First-principles data

When the (010) surface of Nb4Ni (Fmmm) (6.4 Å film) is calculated with PBEsol, the surface formation energy is 2.4 J/m2. We ran r2SCAN on Vac_Se⁰ (next to 4 Mn and 1 Rh) in Mn2RhSe4 (P1, No. 1) (35 atoms per supercell) and found that its mean outward relaxation of the nearest neighbours around the defect is 0.202 angstrom and its max. displacement of host atoms is 0.245 angstrom. We ran PBEsol on CuGe3As4 (Pmn21, No. 31) and found that its cell volume per atom is 22 Å3/atom. We ran rSCAN on Ti2SiAs3 (P-4m2) and found that its density of states within about 0.4 eV of the Fermi energy is 0.316 states/eV per atom. We ran HSE06 on CaMgHg2Zn3S7 (Cm, No. 8) and found that its volumetric mass density is 4.502 g/cm³, its mean distance to the closest neighbouring atom is 2.410 angstrom, its unit cell dimension a is 29.26 angstrom, its b-axis length is 4.028 angstrom, its c-axis length is 5.650 angstrom and its interaxial angle β in the conventional cell is 101.0 deg. When Na2CdSiSe4 (I-42m, No. 121) is calculated with PBEsol, the single-crystal elastic constant C13 is 14.85 GPa, the single-crystal elastic constant C33 is 86.03 GPa, the single-crystal elastic constant C44 is 9.81 GPa, the Poisson's ratio (Hill) is 0.315, the longitudinal sound velocity v_l (polycrystalline) is 3.214 km/s and the polycrystalline shear wave velocity is 1.670 km/s. When Vac_Rh⁰ in MgRh2Si (Cmcm, No. 63) (24 atoms per supercell) is calculated with r2SCAN, the mean outward relaxation of the nearest neighbours around the defect is -0.023 angstrom and the max. displacement of host atoms is 0.073 angstrom. We ran r2SCAN on ZrTi2Pd4Sb4 (I-42m, No. 121) and found that its hole eff. mass (directional harmonic avg.) is 0.678 m0 and its mixing enthalpy with respect to I-42m Zr3Pd4Sb4 and I-42m Ti3Pd4Sb4 is 8.716 meV per atom. When Cu_Au in ZrAu2Ga (Fm-3m, No. 225) (sublattice concentration 1/16) is calculated with PET-OMat-S (machine-learned potential), the energy of substitution is 0.5 eV. We ran PBEsol on the (101) surface plane of tetragonal HfO2 (film 5.8 angstroms in thickness) and found that its electron affinity (EA) is 2.4 eV. In experiments on HfO2 (phase not stated), the electron affinity is 2.7 eV. When Cd_Sb in a sheet of ScSbSe3 (sublattice concentration 1/4) is calculated with SevenNet-l3i5 (machine-learned potential), the energy of substitution is -0.4 eV. When the (100) surface plane of KLiCu2Cl4 (I222, No. 23) (film 12.7 angstroms in thickness) is calculated with SevenNet-l3i5+D3(BJ) (machine-learned potential), the surface formation energy is 0.5 J/m2. When F_i⁰ in LiYB4H16 (P-42m, No. 111) (44 atoms per supercell) is calculated with RS-DDH, the computed largest energy gap near the Fermi level is 6.774 eV, the computed HOMO-LUMO energy gap ΔE_HL is 1.404 eV, the net μ_spin per cell is 1 Bohr magnetons and the maximum site-projected spin moment is 0.058 Bohr magnetons. We ran PBEsol on the (11-20) surface plane of TiRhGe (P63/mmc, No. 194) (film 8.6 angstroms in thickness) and found that its surface formation energy is 1.9 J/m2. When Fe2Ru3CoAl6 (Amm2, No. 38) is calculated with WC, the total magnetic moment per atom is 0.2 μ_B/atom. When In_Sc in ScZr4N4 (I4/m, No. 87) (sublattice concentration 1/4) is calculated with PBEsol, the density of states within about 0.4 eV of the Fermi energy is 0.386 states/eV per atom. We ran PET-OMat-S (machine-learned potential) on IrAgPtNiAl4 (Amm2, No. 38) and found that its isotropic shear modulus μ (Hill approximation) is 36.91 GPa, its VRH-averaged elastic modulus E is 101.9 GPa, its maximum phonon frequency at Γ (simulation cell) is 378.8 cm⁻¹, its mixing enthalpy with respect to I4mm IrPt2NiAl4 and I4mm IrAg2NiAl4 is 7.748 meV per atom, its Poisson's ratio (Hill) is 0.381 and its longitudinal sound velocity v_l (polycrystalline) is 4.464 km/s. We ran PBEsol on MoPtPdNi (P4mm) and found that its cell volume per atom is 14 Å3/atom. When the (100) surface plane of NaMg2AlS4 (I-42m, No. 121) (film 15.0 angstroms in thickness) is calculated with HSE06, the computed lowest direct band-gap energy E_dir is 3.156 eV. When As_Ga⁰ (next to 1 N) in Ga3B5N4As4 (Cm, No. 8) (32 atoms per supercell) is calculated with HSE06 (remark: doubtful), the density of states within about 0.4 eV of the Fermi energy is 0.062 states/eV per atom. We ran HSEsol on the (010) surface of In2MnNiO6 (P21/c) (10.6 Å film) and found that its total magnetic moment per atom is 0.5 μ_B/atom. We ran r2SCAN on H_O (site 2 of 3) in double perovskite Ca3TeO6 (sublattice concentration 1/24) and found that its energy of substitution is 4.9 eV. When PtAuBi2 (R-3m, No. 166) is calculated with r2SCAN, the cell volume per atom is 25 Å3/atom. When BeCdZnTe3 (P3m1) is calculated with mBEEF, the hole eff. mass (directional harmonic avg.) is 0.305 m0. We ran LDA on Ti5Ge3 (P63/mcm, No. 193) and found that its density of states within about 0.4 eV of the Fermi energy is 0.771 states/eV per atom. When the (110) surface of FePt4Pd4 (I4/mmm) (11.6 Å film) is calculated with r2SCAN, the density of states within about 0.2 eV of the Fermi energy is 0.887 states/eV per atom, the spin polarization ratio near the Fermi energy is -12.68 % and the maximum site-projected spin moment is 3.584 Bohr magnetons. When the (010) surface of Cd3Se2Te (Imm2) (19.8 Å film) is calculated with r2SCAN, the electron affinity (EA) is 4.4 eV. When a neutral S vacancy in a sheet of SiS (48-atom cell, Si-rich) is calculated with SOGGA (remark: doubtful: it includes the strain energy of another functional's geometry), the formation energy is 1.3 eV. When H_i⁰ in La2Ni3AuAs4 (P-4m2, No. 115) (30 atoms per supercell) is calculated with r2SCAN, the density of states within about 0.4 eV of the Fermi energy is 0.417 states/eV per atom. We ran r2SCAN on Y4SeS2 (R-3m, No. 166) and found that its density of states within about 0.4 eV of the Fermi energy is 0.534 states/eV per atom. We ran r2SCAN on the (100) surface plane of AlBN2 (P-4m2, No. 115) (film 9.8 angstroms in thickness) and found that its electron affinity (EA) is 3.0 eV. When the (010) surface plane of Zr3Ti2TaN6 (C2/m, No. 12) (film 9.4 angstroms in thickness) is calculated with HISS (remark: doubtful: it includes the strain energy of another functional's geometry), the surface formation energy is 2.6 J/m2.